full matrix elements in PBEsol, on HSE06's bands predicts that zinc-blende BSb (carriers: electrons) has an electron mobility from full matrix elements of 450 cm²/(V s). full matrix elements in PBEsol, on HSE06's bands predicts that InGaO$_{3}$ (R3c) (carriers: electrons) has an electron mobility from full matrix elements of 370 cm²/(V s).